DFT results

Si: silicon with 3 Si added, in charge state +2, structure 631fce was studied in PBEsol, where its energy change from the start equals -0.52 eV.